According to DFT-r2SCAN, TlPF6 [R-3] has a heat of formation of -2.71 eV per atom.

According to DFT-HSE06, ordered Hg0.25Cd0.75Se [P-43m] (with the lattice vectors of HgZn3Se4) has a nearest-neighbor distance averaged over all atoms of 2.517 angstrom and a mean distance between the cadmium site and the 4 closest atoms of 2.514 angstrom.

At the DFT-r2SCAN level, MnPt8 [I4/mmm] (+6.75% shear, axes [100] and [001]) shows a net magnetization of 0.57 μB/atom.

At the HISS level, RhPdAs [P4/nmm] shows a bulk modulus of 177 GPa.

At the rVV10 level, In3GaSe3S [Cm] (uniaxial [001] strain of +1.5%, laterally clamped) (remark: without LO-TO splitting) shows a highest phonon wavenumber at q = 0 (without LO–TO splitting) of 259 1/cm.

According to HSE12, Mo2VRh [P4/mmm] (with the lattice vectors of Ta2VRh) has a DOS within ~0.2 eV of E_F of 0.745 states/eV per atom and a mean magnitude of the group velocity on the Fermi surface of 3.975 10⁵ m/s.

According to r2SCAN+rVV10+SOC, PbCdS2 [C2/m] has a calculated band gap of 1.01 eV.

At the DFT-HSE06 level, Fe2InB2 [Cmmm] (remark: not the ground state) shows a cell volume per atom of 10.6 Å^3/atom.

At the SevenNet-l3i5 (machine-learned potential) level, InNiVBr6 [P312] (remark: not the ground state; doubtful: it relaxed to a cell whose proportions differ from the given one's by over 8%) shows a G_VRH of 9.83 GPa, an E_VRH of 24.73 GPa, a C11 of 43.33 GPa, a C12 of 15.94 GPa, a C13 of 8.54 GPa and a C33 of 17.90 GPa.

At the DFT (LDA) level, In2ZrBr6 [P-3m1] shows a cell volume per atom of 29.4 Å^3/atom.

At the DFT-r2SCAN level, Ga3Al2AsSb4 [R3m] (uniaxial [0001] strain of -2.4%, laterally clamped) (remark: without LO-TO splitting) shows a highest phonon wavenumber at q = 0 (without LO–TO splitting) of 345 1/cm.

According to DD-r2SCANH, InB4P4Sb [I-4] (with the lattice vectors of GaB4P4Sb) has a calculated band gap of 1.60 eV.